First-principles data

When CoH(PF3)4(ad) → Co(PF3)4(ad) + H(ad) on Co/Si-terminated CoSi(100) precovered with 6.4 × 10¹⁴ Cl atoms/cm² (simulation cell of 1.56 nm² in the surface plane) is calculated with optB88-vdW//rev-vdW-DF2 (remark: the same calculation in rev-vdW-DF2 missed its lab check on clean surfaces' barriers), the intrinsic activation energy of the surface step, from the adsorbed reactant is 1.06 eV and the apparent activation barrier, referenced to the gas-phase reactant is 0.32 eV.
We ran RPBE//rev-vdW-DF2 on the reaction Ni(EtCp)2* → Ni(EtCp)* + (EtCp)* on Ni/Si-terminated NiSi(111) precovered with 2.6 Si per nm² (simulation cell of 1.54 nm² in the surface plane) (remark: DFT didn't follow the whole path) and found that its intrinsic activation energy of the surface step, from the adsorbed reactant is 1.61 eV and its apparent activation barrier, referenced to the gas-phase reactant is 1.27 eV.
We ran rev-vdW-DF2 on the SiHCl3* → SiCl3* + H* step on Si-terminated CoSi2(111) at an N,N'-diisopropylacetamidinate (iPr-amd) precoverage of 1.3 nm⁻² (1.49 nm² cell, iPr-amd: N,N'-diisopropylacetamidinate) (remark: this method missed its lab check on clean surfaces' barriers) and found that its intrinsic activation energy of the surface step, from the adsorbed reactant is 0.81 eV and its apparent activation barrier, referenced to the gas-phase reactant is 0.39 eV.
When the step CH3CH2I* → CH2CH2I* + H* on hfac-precovered Ir(111) (1.9 hfac/nm²) (1.61 nm² cell, hfac: hexafluoroacetylacetonate) is calculated with optB88-vdW//rev-vdW-DF2 (remark: the same calculation in rev-vdW-DF2 missed its lab check on clean surfaces' barriers), the intrinsic activation energy of the surface step, from the adsorbed reactant is 0.89 eV and the Ea of the reverse step, with the products adsorbed apart as the reference is 0.76 eV.